DFT results

alpha-quartz GeO2 [P3121], Al on Ge's site, charge 0, spin 1/2, about C1 symmetry, nucleus: Ge with 4 O at 1.71 to 1.75 Å, 3.48 Å from the atom with the most spin | r²SCAN on HSE06 geometries (remark: HSE06, which gave the structure, may spread the hole too far) | nuclear quadrupole coupling constant C_Q of ⁷³Ge: 15.5 MHz | spin density integrated over the atom's Voronoi cell: -0.001 electrons